Computed values

Compound; Symmetry; Theory; Formation energy [eV per atom]
In2Ga2AlN5; Cm; DFT-PBEsol; -0.5
Mg3Zn3S4Se2; P3m1; r²SCAN+rVV10; -1.3